According to r²SCAN with HSE06 band edges, Al on Si's site in Ba2TiSi2O8 (P4bm) (in the growth that favours it most) has a defect formation enthalpy with the Fermi energy at midgap of 0.62 eV. According to r²SCAN with HSE06 band edges, chlorine at the oxygen position (ClO) in KNa2O2H (I4mm, no. 107) (2a site at x = 0, y = 0, z = 0.36, growth conditions giving the lowest defect formation energy) has a defect formation enthalpy with the Fermi energy at midgap of 0.55 eV. At the r²SCAN with HSE06 band edges level, Fe on Sb's site in SbO(AsO4) (P212121) (in the growth that favours it most) shows a defect formation enthalpy with the Fermi energy at midgap of 2.35 eV. At the r²SCAN with HSE06 band edges level, Pb on Hf's site in monoclinic HfO2 (P21/c) (in the growth that favours it most) (remark: further charges may be stable) shows a defect formation enthalpy with the Fermi energy at midgap of 1.17 eV. At the r²SCAN with HSE06 band edges level, aluminum at the germanium position (AlGe) in Mg3CaGeN4 (Cm, no. 8) (assuming phase equilibrium with the bulk decomposition products) shows a defect formation enthalpy with the Fermi energy at midgap of 0.32 eV. At the r²SCAN with HSE06 band edges level, chlorine at the oxygen position (ClO) in fergusonite NbLaO4 (Wyckoff position 8f (0.24, 0.47, 0.18), at the chemical potential limit most favorable to the defect) (remark: further charges may be stable) shows a defect formation enthalpy with the Fermi energy at midgap of 0.69 eV. According to r²SCAN with HSE06 band edges, neodymium at the barium position (NdBa) in Ti5BaO11 (P21/c, no. 14) (growth conditions most conducive to defect formation) (remark: further charges may be stable) has a defect formation enthalpy with the Fermi energy at midgap of -0.88 eV. At the r²SCAN with HSE06 band edges level, a silicon-on-beryllium antisite defect (SiBe) in BeNa2SiO4 (P21/c, no. 14) (growth conditions most conducive to defect formation) (remark: further charges may be stable) shows a defect formation enthalpy with the Fermi energy at midgap of 0.60 eV. At the r²SCAN with HSE06 band edges level, manganese at the beryllium position (MnBe) in Be2Si2As3P (C2, no. 5) (growth conditions most conducive to defect formation) (remark: further charges may be stable) shows a defect formation enthalpy with the Fermi energy at midgap of 0.66 eV. According to r²SCAN with HSE06 band edges, V on Hf's site in Ba4Hf3O10 (I4/mmm) (site 4e at 0 0 0.14, in the growth that favours it most) has a defect formation enthalpy with the Fermi energy at midgap of 0.56 eV. At the r²SCAN with HSE06 band edges level, interstitial iron (Fe_i) in ZrO2 (P42/nmc, no. 137) (growth conditions most conducive to defect formation) (remark: further charges may be stable) shows a defect formation enthalpy with the Fermi energy at midgap of 2.18 eV. According to r²SCAN with HSE06 band edges, aluminum at the zirconium position (AlZr) in TiZr3Sr4O12 (P-1, no. 2) (1b lattice site, (x, y, z) = (0, 0, 0.5), growth limit where this defect forms most easily) (remark: further charges may be stable) has a defect formation enthalpy with the Fermi energy at midgap of 0.27 eV. At the r²SCAN with HSE06 band edges level, Sm on Ba's site in dolomite-type BaTi(BO3)2 (R-3) (in the growth that favours it most) (remark: further charges may be stable; The perfect crystal gains by a distortion that a defect or a carrier set off in another calculation, so it is probably unstable at 0 K, and these numbers are for the undistorted form) shows a defect formation enthalpy with the Fermi energy at midgap of -0.07 eV. According to r²SCAN with HSE06 band edges, Nb on Zr's site in Pb3ZrTi2O9 (Pmm2) (in the growth that favours it most) (remark: further charges may be stable) has a defect formation enthalpy with the Fermi energy at midgap of -0.59 eV. According to r²SCAN with HSE06 band edges, interstitial hydrogen (H_i) in MgBaO2 (P4/nmm, no. 129) (growth conditions most conducive to defect formation) has a defect formation enthalpy with the Fermi energy at midgap of 0.79 eV. At the r²SCAN with HSE06 band edges level, a native rubidium interstitial (Rb_i) in TmRbO2 (R-3m, no. 166) (growth conditions most conducive to defect formation) shows a defect formation enthalpy with the Fermi energy at midgap of 4.14 eV. At the r²SCAN with HSE06 band edges level, sulfur at the phosphorus position (SP) in Ba3BO3P (P63/mmc, no. 194) (growth conditions most conducive to defect formation) (remark: further charges may be stable) shows a defect formation enthalpy with the Fermi energy at midgap of -0.01 eV. At the r²SCAN with HSE06 band edges level, a molybdenum-on-neodymium antisite defect (MoNd) in beta-Mo2NdRbO8 (growth conditions most conducive to defect formation) shows a defect formation enthalpy with the Fermi energy at midgap of 0.78 eV. According to r²SCAN with HSE06 band edges, lanthanum at the barium position (LaBa) in Ti2PtBa4O10 (Cmce, no. 64) (Wyckoff position 8f (0, 0.03, 0.36), at the chemical potential limit most favorable to the defect) has a defect formation enthalpy with the Fermi energy at midgap of 0.79 eV. At the r²SCAN with HSE06 band edges level, lanthanum at the barium position (LaBa) in BaSbO4B (Pnma, no. 62) (growth conditions most conducive to defect formation) shows a defect formation enthalpy with the Fermi energy at midgap of 0.54 eV. At the r²SCAN with HSE06 band edges level, lanthanum at the barium position (LaBa) in double perovskite TaScBa2O6 (growth conditions most conducive to defect formation) (remark: further charges may be stable) shows a defect formation enthalpy with the Fermi energy at midgap of -1.29 eV. At the r²SCAN with HSE06 band edges level, Hf on Sm's site in SmOF (R-3m) (in the growth that favours it most) shows a defect formation enthalpy with the Fermi energy at midgap of -0.66 eV. According to r²SCAN with HSE06 band edges, Ba on Cs's site in CsSbF4 (Pbam) (site 4h at 0.14 0.76 0.5, in the growth that favours it most) has a defect formation enthalpy with the Fermi energy at midgap of 0.64 eV. According to r²SCAN with HSE06 band edges, a native barium interstitial (Ba_i) in BaSb2O6 (P-31m, no. 162) (growth conditions most conducive to defect formation) (remark: further charges may be stable) has a defect formation enthalpy with the Fermi energy at midgap of 0.47 eV. At the r²SCAN with HSE06 band edges level, nitrogen at the oxygen position (NO) in tetragonal HfSrO3 (4a site at x = 0, y = 0, z = 0.25, growth conditions giving the lowest defect formation energy) (remark: The perfect crystal gains by a distortion that a defect or a carrier set off in another calculation, so it is probably unstable at 0 K, and these numbers are for the undistorted form) shows a defect formation enthalpy with the Fermi energy at midgap of 1.05 eV. At the r²SCAN with HSE06 band edges level, manganese at the scandium position (MnSc) in SrSc2Se4O12 (P-1, no. 2) (crystallographic site 1e at (0.5, 0.5, 0), synthesis conditions most favoring the defect) (remark: further charges may be stable) shows a defect formation enthalpy with the Fermi energy at midgap of 0.17 eV. At the r²SCAN+rVV10 with HSE06 band edges level, vanadium at the germanium position in Hg2GeO4 (Fddd, no. 70) (assuming phase equilibrium with the bulk decomposition products) shows a defect formation enthalpy with the Fermi energy at midgap of -0.72 eV. According to r²SCAN with HSE06 band edges, manganese at the niobium position (MnNb) in Nb9O25P (I-4, no. 82) (8g position, fractional coordinates 0.11, 0.22, -0.01, growth environment where the defect forms most readily) (remark: further charges may be stable; By its imaginary polar vibration the perfect crystal would distort at 0 K, and these numbers are for the undistorted form) has a defect formation enthalpy with the Fermi energy at midgap of 1.56 eV. At the r²SCAN with HSE06 band edges level, antimony at the germanium position (SbGe) in BaGe4O9 (P321, no. 150) (1a site at x = 0, y = 0, z = 0, growth conditions giving the lowest defect formation energy) shows a defect formation enthalpy with the Fermi energy at midgap of -0.53 eV. At the r²SCAN with HSE06 band edges level, carbon at the oxygen position (CO) in Zr2ON2 (P1, no. 1) (1a site at x = 0.29, y = 0.3, z = 0.82, growth conditions giving the lowest defect formation energy) (remark: further charges may be stable) shows a defect formation enthalpy with the Fermi energy at midgap of 3.36 eV. According to r²SCAN with HSE06 band edges, a hafnium-on-zirconium antisite defect (HfZr) in Zr2HfCa3N6 (C2/m, no. 12) (growth conditions most conducive to defect formation) has a defect formation enthalpy with the Fermi energy at midgap of 0.00 eV. At the r²SCAN+rVV10 with HSE06 band edges level, potassium at the barium position (KBa) in Ba2OTe (P4/nmm, no. 129) (2a site at x = 0.75, y = 0.25, z = 0, growth conditions giving the lowest defect formation energy) (remark: further charges may be stable) shows a defect formation enthalpy with the Fermi energy at midgap of 0.45 eV.